* OH-terminated amorphous Al2O3 (7.2 OH nm⁻²), O atom (bonded to H and C, and to Al of the surface) of intact adsorbed MeOH, coverage 0.90 per nm²: PBEsol ΔSCF on r²SCAN+rVV10 geometries (remark: not checked against measurements; one small patch, and a learned potential made the glass; the surface is metastable, as it has a lower form) O 1s core-level shift relative to O bonded to H and C in gas-phase methanol 0.68 eV
* amorphous Ga-Zn oxide (Ga:Zn = 5:1), O atom (neighbours Ga at 1.93 Å (which has 5 O), Ga at 1.93 Å (4 O), Ga at 2.00 Å (5 O); 2.69 Å from the defect) at an O vacancy holding one H (charge +1; as H on metal; the missing O was bonded to 3 Ga; nearest metals Ga at 1.8 Å, Ga at 2.2 Å, Ga at 2.4 Å, Ga at 3.3 Å and Ga at 3.5 Å): HSE06 ΔSCF on r²SCAN geometries (remark: not checked against measurements; a learned potential made the glass; without the cell's charged background, about 0.2 eV higher per unit of positive charge) core-electron binding energy shift ΔCEBE of O 1s from the O mean in the defect-free film 0.27 eV
* amorphous In-Ga oxide (In:Ga = 3:1), O atom (neighbours In at 2.00 Å (which has 5 O), In at 2.03 Å (5 O), In at 2.24 Å (6 O), In at 2.62 Å (6 O); 2.72 Å from the defect) at an O vacancy holding one H (charge +1; as H on metal; the missing O was bonded to 3 In; nearest metals In at 2.0 Å, In at 2.1 Å, In at 2.2 Å, In at 3.7 Å and In at 3.7 Å): LAK ΔSCF on r²SCAN geometries (remark: not checked against measurements; a learned potential made the glass; without the cell's charged background, about 0.2 eV higher per unit of positive charge) core-electron binding energy shift ΔCEBE of O 1s from the O mean in the defect-free film -0.35 eV
* monoclinic HfO2 in P21/c, Mo on Hf's site, charge +2, atom: O with 1 Mo at 1.85 Å and 2 Hf at 2.21 to 2.28 Å, 1.8 Å from the defect: PBEsol ΔSCF on r²SCAN geometries (remark: such values missed their lab check) O 1s XPS chemical shift vs. the equivalent site in the defect-free crystal 1.28 eV, ΔE_B(O 1s) relative to the perfect-crystal O site average 1.04 eV